Calculated properties

* (131)-oriented Mg5CoO6 surface (No. 12), top layer Mg5CoO6, then Mg5CoO6: r2SCAN+U tensile surface stress averaged over directions 3.6 N/m
* (001)-oriented PrCo2P2 surface (No. 139), top layer a half-occupied layer of Pr, then P: r²SCAN tensile surface stress averaged over directions 1.3 N/m
* SrLaZn2Si2 (P-3m1), (10-11) surface, ending in half a plane of La over Zn: r²SCAN tensile surface stress averaged over directions 0.4 N/m
* Sc3Pt2Ga4 (C2/m), (010) surface, ending in Sc3Pt2Ga4 over Sc3Pt2Ga4: r²SCAN tensile surface stress averaged over directions 1.9 N/m